Simulation summary

## SnPb2Se3 (space group P-3m1, #164), (11-20) surface, film 4.3 angstroms in thickness
HSE06 results
electron affinity: 3.17 eV